Calculations on an M-phase (P21/c) Hf0.5Zr0.5O2 (-101) film with 8 layers of metal ions and vacuum on both sides (alternately stacked hafnium and zirconium planes, uncoated) with r2SCAN on r2SCAN+rVV10 geometries (remark: not checked against measurements) yield a surface energy (mean of both faces) of 1.5 J/m², an energy relative to the bulk monoclinic (P21/c) phase of 417.6 meV per cation and a magnitude of the difference between its faces' vacuum levels of 0.00 eV.
Calculations on an unsupported (010) nanosheet comprising 6 cationic layers of orthorhombic Pca21-HfO2 (polar axis along c, 1 O per surface replaced by 2 Cl each, per 26 Å² cell) with PBEsol on r2SCAN+rVV10 geometries (remark: not checked against measurements) yield a surface energy (mean of both faces, relative to the crystal and free HCl and H2O at 0 K) of 1.1 J/m², an energy relative to the bulk monoclinic (P21/c) phase and free HCl and H2O at 0 K of 356.3 meV per cation, an energy of the crystal that it was cut from relative to the bulk monoclinic (P21/c) phase of 60.0 meV per cation, an energy change from the bare film (per O replaced by 2 Cl, taking up HCl and giving off H2O, negative if favorable) of -1.369 eV and a magnitude of the difference between its faces' vacuum levels of 0.00 eV.
Calculations on a free-standing (101) film of 6 cation layers cut from polar orthorhombic (Pca21) ZrO2 (polar axis c, with 1 × (F⁻ added on the positive face and O replaced by F on the negative face) per 37 Å² cell) with PBEsol on r2SCAN+rVV10 geometries (remark: not checked against measurements) yield a surface energy (mean of both faces, relative to the crystal and free HF and H2O at 0 K) of 1.0 J/m², an energy relative to the bulk monoclinic (P21/c) phase and free HF and H2O at 0 K of 420.8 meV per cation, an energy of the crystal that it was cut from relative to the bulk monoclinic (P21/c) phase of 52.3 meV per cation, an energy change from the bare film (per pair of charges put on the faces, taking up HF and giving off H2O, negative if favorable) of -3.448 eV and a vacuum level at the polarization's positive face minus that at its negative face of -0.73 eV.